| crystal | symmetry | system | method | result |
|---|---|---|---|---|
| HgLiAgSiS4 | #82 | with the lattice vectors of AgLiHgSiSe4 | Hartree-Fock+SOC | lowest optical phonon at the zone centre (negative if imaginary) 31.15 cm⁻¹ |
| GaSbOS2 | #129 | - | HSE06+D3(BJ) | lowest optical phonon at the zone centre (negative if imaginary) -132.8 cm⁻¹ |
| YLiRb2I6 | #225 | - | HSE | lowest optical phonon at the zone centre (negative if imaginary) -26.24 cm⁻¹ |
| LaSO | Cmce | - | r²SCAN | lowest optical phonon at the zone centre (negative if imaginary) 105.9 cm⁻¹; mean lattice thermal conductivity at 300 K 5.842 W/(m K); mean lattice thermal conductivity at 300 K with a single isotope of each element 5.856 W/(m K) |